Calculated properties

[r2SCAN+rVV10] In3AlSb2P2 (space group Pmm2, no. 25) (remark: doubtful: it includes the strain energy of another functional's geometry): energy of mixing from In3AlP4 and In3AlSb4 in the Pmm2 structure = 56.16 meV/atom